Simulation summary

Task: estimate the GGA-PBEsol result for CdHgGe$_{2}$P$_{3}$As (No. 1) (in the ZnHgGe$_{2}$P$_{3}$As lattice).
Answer: m$_{e}$* 0.05 mₑ

Q: What does mTASK give for ZrMo2Se8 (P-3m1)?
A: The m$_{e}$* is 0.64 mₑ.

Task: estimate the TASK result for cubic lead scandium tantalate (No. 225).
Answer: m$_{e}$* 0.32 mₑ

Task: estimate the GGA-PBEsol result for Sr$_{4}$CaTe$_{5}$ (No. 166) (in the Ba$_{4}$CaTe$_{5}$ lattice).
Answer: m$_{e}$* 0.38 mₑ

Q: What does r²SCAN give for V$_{2}$OH$_{2}$F$_{2}$ (No. 15) (+1.2% shear deformation between [010] and [001]) (remark: doubtful)?
A: The m$_{e}$* is 4.51 mₑ.

Task: estimate the GGA-PBEsol result for Ag$_{3}$CuS$_{2}$ (No. 88) (under biaxial strain of +1.6% in the (001) plane) (remark: doubtful: the result may have an error that comes from the set-up or the analysis).
Answer: m$_{e}$* 0.45 mₑ

Task: estimate the GGA-PBEsol result for Bi$_{2}$Sb$_{4}$O$_{8}$BrCl (No. 139).
Answer: m$_{e}$* 0.27 mₑ

Task: estimate the r²SCAN result for Ag$_{3}$AsSe$_{3}$ (No. 161) (under biaxial strain of +0.75% in the (0001) plane) (remark: doubtful).
Answer: m$_{e}$* 0.38 mₑ

Q: What does r²SCAN give for Ba2SrCdTe4 (P2/m)?
A: The m$_{e}$* is 0.18 mₑ.

Q: What does SCAN give for HSbS$_{2}$ (No. 12)?
A: The m$_{e}$* is 0.41 mₑ.

Task: estimate the OFR2 result for CdSiP2 (I-42d) (-0.75% biaxial strain in the (001) plane).
Answer: m$_{e}$* 0.35 mₑ

Task: estimate the MS0 result for C$_{4}$H$_{6}$Cl$_{10}$Ge$_{4}$ (No. 2).
Answer: m$_{e}$* 1.96 mₑ

Task: estimate the LDA result for Sc$_{2}$ZnSnN$_{4}$ (No. 6).
Answer: m$_{e}$* 0.20 mₑ

Q: What does mBJ give for In$_{2}$AlN$_{3}$ (No. 8)?
A: The m$_{e}$* is 0.20 mₑ.

Task: estimate the PBEsol+D3 result for C$_{8}$H$_{32}$N$_{4}$O$_{16}$P$_{4}$ (No. 82).
Answer: m$_{e}$* 1.05 mₑ

Q: What does GGA-PBEsol give for Li$_{2}$PdSe$_{2}$ (No. 36) (remark: doubtful: the gap is so narrow that the bands may be inverted)?
A: The m$_{e}$* is 0.49 mₑ.